DFT results

crystal  symmetry  case  functional  aluminum-27 nuclear quadrupole coupling eQV_zz/h [MHz]  spin density integrated over the atom's Voronoi cell [electrons]
alpha-Al2O3  R-3c  iridium-on-aluminum substitution, charge +3, spin 3/2, about C3 symmetry, nucleus: Al with 6 O at 1.78 to 2.15 Å, 2.79 Å from the atom with the most spin  PBEsol on HSE06 geometries  12.3  0.004